According to collision theory for hard spheres 5 Å across, the gas-phase abstraction Ti(N(CH3)2)3Cp + OH → Ti(CH3NCH2)(N(CH3)2)2Cp + H2O (remark: not checked against measurements; no saddle was found, and the real rate may be far lower) has a log10 of an upper bound on the rate constant in cm³ molecule⁻¹ s⁻¹ (100 °C, high-pressure limit) of -9.3, a log10 of an upper bound on the rate constant in cm³ molecule⁻¹ s⁻¹ (200 °C, high-pressure limit) of -9.2, a log10 of an upper bound on the rate constant in cm³ molecule⁻¹ s⁻¹ (300 °C, high-pressure limit) of -9.2 and a log10 of an upper bound on the rate constant in cm³ molecule⁻¹ s⁻¹ (400 °C, high-pressure limit) of -9.1.
According to TASK on r2SCAN+rVV10 geometries, a zero-bias MIM junction of FE Hf0.5Zr0.5O2(001) (Pca2_1) with W(110) on both sides (8 cation planes thick, ordered alloy, bcc W strained to fit the film, abrupt single-domain model, polarization counted from cubic fluorite, with 1/6 O removed for each outermost cation at its top interface, polarized toward the top interface) (remark: not checked against measurements) has an out-of-plane electric field in the film (negative if it opposes the polarization) of 2.1 MV/cm.
At the binary-encounter-Bethe (BEB) theory on G0W0 levels//ωB97X-D3(BJ) level, gaseous RuOI (name: iodooxoruthenium) (remark: not checked against measurements; a ground state's spin is unsure) shows a total electron-impact ionization cross section at 70 eV of 12.6 Å², a total electron-impact ionization cross section at 100 eV of 12.1 Å², a total electron-impact ionization cross section at 200 eV of 9.56 Å², a total electron-impact ionization cross section at 500 eV of 5.63 Å² and a total electron-impact ionization cross section at 1000 eV of 3.42 Å².
According to DFT-HSE06, Hf on Zr's site next to interstitial O in monoclinic ZrO2 (P21/c) (charge +1, spin 1/2, about C1 symmetry, nucleus: O with 1 Hf at 2.05 Å, 2 Zr at 2.09 to 2.15 Å and 1 O at 2.32 Å, 2.32 Å from the atom with the most spin) (remark: this charge is never the stable one) has a principal ¹⁷O hyperfine value (smallest in size) of -4.51 MHz, a principal ¹⁷O hyperfine value (middle in size) of -4.90 MHz, a principal ¹⁷O hyperfine value (largest in size) of -52.8 MHz and a core-polarization part of the isotropic ¹⁷O hyperfine coupling of 13.5 MHz.
At the DD-PBE0 on HSE06 geometries level, a C_O-Nb_Hf pair in baddeleyite-type hafnium dioxide (charge 0, spin 1/2, on the O site with 4 Hf at a mean 2.20 Å, about C1 symmetry, nucleus: C with 1 Nb at 2.00 Å and 3 Hf at 2.26 to 2.37 Å, part of the defect and with the most spin) (remark: this charge is never the stable one) shows an isotropic ¹³C hyperfine coupling a of 30.4 MHz, an axial ¹³C hyperfine coupling b (A∥ = a + 2b) of 56.7 MHz and a net spin on the atom (in its Voronoi cell) of 0.690 electrons.
At the r2SCAN+rVV10 level, the reaction Co* + 2 F* + 2 SiCl4(g) → Co vacancy + CoCl2(g) + 2 SiFCl3(g) at a top Co atom (originally bonded to 5 F) on CoF2(110) (1.25 nm² cell) (remark: this method missed its lab check on which materials etch) shows an overall reaction energy per atom removed of 2.35 eV.
At the TASK on r2SCAN geometries level, W-substituted rutile GeO2 (P42/mnm) ([W] = 2.2×10²¹ cm⁻³, 6.25% of Ge sites) (periodic array of neutral dopants, at the undoped r2SCAN lattice, site symmetry mmm, no spin-orbit coupling) (remark: not checked against measurements; another form is close in energy, and other methods may prefer it) shows a mean energy of the majority-spin W d level in the conduction band (above the valence band edge) of 3.96 eV, a bottom of the majority-spin W d level in the conduction band (above the valence band edge) of 3.91 eV, a top of the majority-spin W d level in the conduction band (above the valence band edge) of 3.99 eV, a filling of the majority-spin W d level in the conduction band of 0.0 % and a share on W of the majority-spin W d level in the conduction band of 77 %.
According to r2SCAN-D4//ωB97X-D3(BJ), the ligand exchange Ta(N(CH3)2)5 + Si2H6 → TaH(N(CH3)2)4 + CH3N(CH3)SiH2SiH3 in the gas phase (remark: not checked against measurements) has an activation enthalpy at 298 K (from separated reactants, singlet path) of 39.8 kJ/mol.
According to LAK on r2SCAN geometries, an O atom (bonded to 3 Ga; 3.33 Å from the defect) at an O vacancy holding one H (charge +1; as H on metal; the missing O was bonded to 3 Ga; nearest metals Ga at 1.8 Å, Ga at 1.9 Å, Ga at 2.2 Å, Ga at 3.6 Å and Ga at 3.8 Å) in amorphous ternary oxide containing indium and gallium in a mole ratio of 1 to 5 (remark: such values missed their lab check; a learned potential made the glass) has a quadrupole coupling C_Q of ¹⁷O of 5.48 MHz.
At the r2SCAN on HSE06 geometries level, Ca_i in diamond cubic silicon (charge 0, spin 1, about C3v symmetry, nucleus: Si with 4 Si at 2.35 to 2.36 Å, 5.97 Å from the atom with the most spin, mean of 6 alike) (remark: probably depends on the cell's size) shows a net spin on the atom (in its Voronoi cell) of 0.010 electrons.
At the binary-encounter-Bethe (BEB) theory on Hartree-Fock orbitals with an ωB97M-V threshold level, gaseous Ir(Me-amd)2 (name: bis(N,N'-dimethylacetamidinato)iridium) (remark: not checked against measurements) shows a total electron-impact ionization cross section at 8 eV of 0.341 Å², a total electron-impact ionization cross section at 10 eV of 1.62 Å² and a total electron-impact ionization cross section at 12 eV of 3.28 Å².
At the PBE0-D3(BJ)/SMD//B3LYP-D4 level, the aqueous cleavage of the Si-Si bond of SiH2-Si on an edge of a ten-atom silicon cage capped with H, as on a (100) face (a cluster model of silicon), by HF2⁻ with NH4⁺ (3 further explicit waters, etchant at 1 mol/L, its parts already together, associative path) (remark: this method missed its lab check) shows a Gibbs energy of the reactant complex relative to the separated reactants (25 °C) of 22.2 kJ/mol, a Gibbs energy of the first transition state relative to the separated reactants (Si-F forms and 2 H transfers, 25 °C) of 74.7 kJ/mol, a Gibbs energy of the first intermediate relative to the separated reactants (adduct, 25 °C) of 61.7 kJ/mol, a Gibbs energy of the second intermediate relative to the separated reactants (with the bond broken and a new group on the center, 25 °C) of 97.2 kJ/mol, a Gibbs energy of the third transition state relative to the separated reactants (H transfer, 25 °C) of 110.5 kJ/mol and a Gibbs energy of the product complex relative to the separated reactants (25 °C) of -16.5 kJ/mol.